First-principles data

At the r2SCAN+rVV10 level, a C atom (in C2H6In; bonded to 3 H and In; one of 2 alike) of the adsorbed product of the step InMe3 → InMe2* + Me* on clean TiN(100) surface (adsorption density 0.86 nm⁻²) (remark: the product may have lower forms) shows a smallest bonded C–H distance of 1.09 Å, a maximum bond distance r_max(C–H) of 1.10 Å, a C–In bond length of 2.25 Å and a vertical distance above the highest heavy atom of the adsorbate-free surface of 2.9 Å. At the r2SCAN+rVV10 level, a C atom (in CH3; bonded to 3 H, and to 2 Hf of the surface) of reacted AlMe2(OiPr) (split into C4H10AlO (on Hf and O) and CH3 (on Hf)) on clean monoclinic HfO2(001) slab (adsorption density 0.95 nm⁻²) (remark: the surface is metastable, as it has a lower form; other products may be lower) shows a smallest bonded C–H distance of 1.09 Å, a maximum bond distance r_max(C–H) of 1.10 Å, a shortest C–Hf bond length to the surface of 2.36 Å, a largest C(adsorbate)–Hf(surface) bond distance of 2.52 Å and a vertical distance above the highest heavy atom of the adsorbate-free surface of 0.8 Å. At the r2SCAN+rVV10 level, a C atom (in a molecule with no bond to the surface; bonded to 3 H and N) of intact adsorbed HNEtMe on amorphous SiO2 with 4.1 OH per nm² (coverage 0.69 per nm²) (remark: one small patch, and a learned potential made the glass; the surface is metastable, as it has a lower form; at best metastable, as a reacted form is lower) shows a smallest bonded C–H distance of 1.09 Å, a maximum bond distance r_max(C–H) of 1.10 Å, a C–N bond length of 1.47 Å and a vertical distance above the highest heavy atom of the adsorbate-free surface of 0.6 Å.